LDA run on W₂RuIr (space group No. 12) (remark: doubtful: it includes the strain energy of another functional's geometry) finished: energy of mixing from WIr and WRu in the Pmma structure = -7.629 meV/atom